Simulation summary

We ran HSE06 hybrid DFT on indium oxyiodide (InOI) [Pmmn, no. 59] and found that its computed band gap is 1.97 eV.